First-principles data

Cu$_3$HfTa$_3$O$_{11}$ in C2/c was studied in r2SCAN+U, where its bulk modulus equals 193 GPa.

Ti$_2$WB$_2$C$_2$ in R$\bar{3}$m was studied in r2SCAN, where its bulk modulus equals 288 GPa.

Within r2SCAN, Mn3Fe3Si2 in R3m is found to have a bulk modulus of 138 GPa.

Within r2SCAN, Zr$_3$Ti$_2$Rh$_3$ in P6$_3$/mcm is found to have a bulk modulus of 154 GPa.

Within r2SCAN+rVV10, W$_2$Re$_4$B$_3$ in Ima2 is found to have a bulk modulus of 391 GPa.

Ba2CeCd2As4 in R-3m was studied in r2SCAN, where its bulk modulus equals 53 GPa.

La$_2$RuIrB$_2$ in P2$_1$ was studied in PBEsol, where its bulk modulus equals 110 GPa.

SmCuO$_3$ in R$\bar{3}$c was studied in r2SCAN+U, where its bulk modulus equals 186 GPa.

ScAsTe$_3$ in Pnma was studied in r2SCAN+rVV10, where its bulk modulus equals 25 GPa.

SnGeS4 in I-42m was studied in r2SCAN+rVV10, where its bulk modulus equals 29 GPa.

PaOs2 in C2221 was studied in r2SCAN, where its bulk modulus equals 249 GPa.

Within r2SCAN, Cs$_2$BeSnTe$_4$ in C2/c is found to have a bulk modulus of 18 GPa.

Within PBEsol, V$_2$CTe in P6$_3$/mmc is found to have a bulk modulus of 164 GPa.

Rb2ZnAlAs2Br in P3m1 was studied in r2SCAN, where its bulk modulus equals 33 GPa.

Within r2SCAN, half-Heusler HfCoBi in F-43m is found to have a bulk modulus of 136 GPa.

Within r2SCAN, HgTe$_5$ in P3$_2$21 is found to have a bulk modulus of 15 GPa.

Within r2SCAN, CaSiTeO$_6$ in P312 is found to have a bulk modulus of 130 GPa.

Within r2SCAN+U, Ni$_2$Ga$_2$Ge$_2$O$_9$ in P$\bar{3}$c1 is found to have a bulk modulus of 228 GPa.

HgCdAs4 in C2221 was studied in r2SCAN+rVV10, where its bulk modulus equals 38 GPa.

Within r2SCAN, Sr2VMoO6 in Fm-3m is found to have a bulk modulus of 177 GPa.

Ta$_2$Zn$_3$Al$_{14}$Ge in P4/nmm was studied in r2SCAN, where its bulk modulus equals 104 GPa.

Within r2SCAN+rVV10, LiSnBi$_3$ in R$\bar{3}$m is found to have a bulk modulus of 35 GPa.

ScCoAlSi in Cmc2$_1$ was studied in r2SCAN, where its bulk modulus equals 131 GPa.

Ta$_2$AuC in P6$_3$/mmc was studied in PBEsol, where its bulk modulus equals 239 GPa.

Within r2SCAN, Hf$_4$NH$_5$ in R3m is found to have a bulk modulus of 175 GPa.

Within r2SCAN, K$_3$LiGeO$_4$ in P2$_1$/c is found to have a bulk modulus of 38 GPa.

ScAl4Ti5N10 in P3m1 was studied in r2SCAN, where its bulk modulus equals 243 GPa.

Within r2SCAN+rVV10, Y$_3$Sb$_2$Te in Immm is found to have a bulk modulus of 67 GPa.

Within r2SCAN, NaV$_2$Co$_2$Sb$_3$ in P3m1 is found to have a bulk modulus of 68 GPa.

Within r2SCAN+rVV10, LiZr2RhIrCuSn2 in P3m1 is found to have a bulk modulus of 134 GPa.

Ba$_2$CeO$_4$ in Pbam was studied in r2SCAN, where its bulk modulus equals 94 GPa.

Cs$_3$MnO$_3$ in P$\bar{1}$ was studied in r2SCAN+U, where its bulk modulus equals 30 GPa.